compound & space group & functional & average QTAIM charge of Ac [e] & average QTAIM charge of Sb [e] & average QTAIM charge of O [e] \\
\hline
AcSbO$_4$ & #14 & r²SCAN & 2.38 & 3.03 & -1.35 \\